r2SCAN run on alpha-Al2O3 (R-3c), C on Al's site next to Cl on O's site, charge 0 (remark: such values missed their lab check, which had only other elements) finished: initial-state ΔBE(Al 2p) w.r.t. perfect crystal (one atom at r = 2.9 Å from defect center, 3rd highest value of 3 site types at this r) = 0.01 eV, aluminum 2p initial-state chemical shift in binding energy, referenced to the perfect lattice, for the atom with the 2nd highest value among 3 distinct kinds lying 2.9 Å from the centre of the defect = 0.21 eV, initial-state Al 2p core-level binding-energy shift relative to the perfect crystal (single atom 2.9 Å from the defect center, highest value among 3 inequivalent sites at that distance) = 0.44 eV, initial-state Al 2p core-level binding energy shift relative to the pristine crystal for an atom 3.0 Å from the defect center = 0.35 eV, initial-state Al 2p core-level binding energy shift relative to the pristine crystal for an atom 3.2 Å from the defect center = -0.77 eV, initial-state Al 2p core-level binding energy shift relative to the pristine crystal for an atom 3.4 Å from the defect center = 0.08 eV